Crystal	System	Method	Remark	Segregation energy from the sixth atomic layer to the second atomic layer (negative if favourable) [eV]
Al-adatom (2 × 2) structure of the clean AlN(0001) surface	neutral P atom on N's site, periodic cell with a 1.00 nm² cross section	HSE06-D3(BJ)//r2SCAN+rVV10	r2SCAN+rVV10 missed its lab check	-2.00